First-principles data

Crystal & Space group & lab value & Method & Remark & Result \\
\hline
CuAg$_5$ (001) surface & #123 & - & the study of adsorption in HSE06+D4 (starting from r2SCAN's structures) & on one of two sides that nearly tie & adsorption energy E$_{ads}$ of COOH calculated using HSE06 with the D4 dispersion correction -0.17 eV; E$_{ads}$(COOH) − E$_{ads}$(HCOO) (HSE06+D4) 1.00 eV; adsorption energy E$_{ads}$ of HCOO calculated using HSE06 with the D4 dispersion correction -1.17 eV \\
Cs₃TbF₆ & Fm-3m, #225 & - & r2SCAN+rVV10 & - & ΔH$_f$ -3.6 eV/atom \\
PdAg$_6$ (11-23) surface & #166 & - & DFT (r2SCAN) & - & surface energy 1.1 J/m^2 \\
CrPd$_6$Te$_2$ (001) surface & #119 & - & RPBE & - & RPBE adsorption energy of H 0.44 eV \\
WC-type VN (11-21) surface & - & VN (Fm-3m): work function = 3.56 eV & DFT (r2SCAN) & - & vacuum work function 3.3 eV \\
defect chalcopyrite HgAl$_2$Te$_4$ & - & - & derived from HSE06, and from the study of doping limits (r2SCAN, against HSE06's band edges) & - & width of the Fermi-level window between the doping limits 1.23 eV \\
Ca2AlNbO6 & P21/c & - & DFT (r2SCAN) & - & shear modulus of elasticity 111 GPa; Young modulus 277 GPa \\
Th$_2$Ag (310) surface & #140 & - & r2SCAN+rVV10 & - & surface energy 1.4 J/m^2 \\